DFT results

Cd1 Mg1 S1 Se4 Te1 Zn4 in No. 1 / hybrid DFT (HSE06) (remark: doubtful: it includes the strain energy of another functional's geometry) / energy relative to the composition-weighted average of Mg₂Zn₄Se₄STe and Cd₂Zn₄Se₄STe in their P1 forms 2.894 meV/atom